DFT results

r²SCAN+rVV10 run on CaMn2Sb2 (P-3m1) finished: hole eff. mass (ab plane) = 0.31 m_e, hole effective mass along [001] = 1.2 m_e
DFT-r2SCAN run on TiO2(B) (C2/m) finished: mh* (4° from c*) = 3.5 m_e, mh* (∥ b) = 6.1 m_e, effective hole mass along a direction 4° from the a axis = 13 m_e; vs measured: TiO2 (anatase, I41/amd): hole mass = 0.8 m_e
r²SCAN+rVV10 run on C5H3ClCuN2O2 (Pc) finished: mh* (20° from c) = 12 m_e
DFT-r2SCAN run on RbKRe2O8 (C2/m) finished: mh* (8° from c*) = 3.4 m_e, mh* (∥ b) = 8.5 m_e, effective hole mass along a direction 8° from the a axis = 8.7 m_e